chalcopyrite ZnSnP2 (space group I-42d) / HSE06 / computed smallest direct gap 1.721 eV [experimental value: band gap = 1.66 eV]
post-perovskite CaSnO3 / r2SCAN0 / computed smallest direct gap 5.502 eV
Cd3ZnS4 (space group P-43m) / AM05 / computed smallest direct gap 1.246 eV
CaSr4Se3S2 (space group Cm) / sX-LDA / computed smallest direct gap 3.113 eV
BeZnGe2Sb3P (space group P1), on the lattice of BeZnSi2Sb3P / GW (G0W0@r2SCAN) / computed smallest direct gap 1.017 eV
Sn3AsO4F3 (space group R3), on the lattice of Sn3PO4F3 / vdW-DF2 / computed smallest direct gap 3.232 eV
SrO2 (space group Cmcm) / GAM / computed smallest direct gap 2.731 eV
CaOCl (space group C2/m) / DD-r2SCANH / computed smallest direct gap 7.749 eV
Pt2ZrTiS4Se4 (space group C2/m) / HSE06+D3(BJ) / computed smallest direct gap 0.843 eV / hole mass (harmonic mean over directions) 0.288 m_e
BaSrGe (space group F-43m), on the lattice of BaSrSi / M05-2X / computed smallest direct gap 2.231 eV
TaRuAs (space group F-43m), +3% biaxial strain in the (111) plane, other dimensions held / evGW0@r2SCAN / computed smallest direct gap 0.891 eV
ZnPI (space group Cmcm) / HSE06+D3(BJ) (remark: doubtful) / computed smallest direct gap 0.212 eV
chalcopyrite CuAlSe2 (space group I-42d), +0.75% uniaxial strain along [110] / LC-ωPBE / computed smallest direct gap 7.161 eV / energy relative to the unstrained cell 0.335 meV/atom / uniaxial stress, positive in tension 0.669 GPa [experimental value: unstrained CuAlSe2 (I-42d): band gap = 2.7 eV]
double perovskite Ba2ScNbO6 (space group Fm-3m) / r2SCAN+D3(BJ)-ATM / computed smallest direct gap 3.233 eV
Zn2GeSiP4 (space group I-42m), on the lattice of Zn2GeSiAs4 / HISS+SOC / computed smallest direct gap 1.194 eV
Si2C3 (space group I-4m2), at 10 GPa / r2SCAN / computed smallest direct gap 1.902 eV
Li2CaI4 (space group C2/m) / HSE06 / computed smallest direct gap 5.119 eV
SrMg5Sb4 (space group P-3m1) / TPSS / computed smallest direct gap 1.407 eV
Ba2Mg4P2SbAs (space group I4mm) / HSE06 / computed smallest direct gap 1.761 eV
Mg5SSeTe3 (space group R3m), -0.8% uniaxial strain along [0001] / evGW0@r2SCAN / computed smallest direct gap 3.283 eV
KNaCdTe2 (space group I-4m2) / HSE06 / computed smallest direct gap 1.753 eV
Sn2PtSe6 (space group P-31m) / LDA (VWN) / computed smallest direct gap 0.961 eV
MgZn4Se2Te3 (space group I-4m2) / HISS+SOC / computed smallest direct gap 2.143 eV
Ca4SeTe3 (space group Cmmm), -1.5% uniaxial strain along [010] / HSE06 / computed smallest direct gap 2.293 eV